{"formula": "Nb2MoZn", "sg": "P4/mmm", "xc": "r²SCAN", "remark": "metallic, and in good metals electrons carry most of the heat", "κe (Wiedemann–Franz, 300 K) [W/(m K)]": 41, "B/G": 2.35, "vl [km/s]": 5.73, "S-wave velocity VS [km/s]": 2.99, "average sound speed v_avg [km/s]": 3.34, "Debye temperature θD [K]": 392, "κ_min [W/(m K)]": 1.0}